DFT results

Compound; Space group; Case; Method; Result
Ti3Mg2; R-3m; (0001) plane strained biaxially by -2.4%; r²SCAN-L; "electronic density of states near the Fermi level (within about 0.2 eV) 1.059 states/eV per atom; spin polarisation of the electronic states near the Fermi level 1.08 %; largest on-site spin moment 0.806 μB"
H-phase Ti2AlC; -; -; rMS-RPBEl; electronic density of states near the Fermi level (within about 0.2 eV) 0.341 states/eV per atom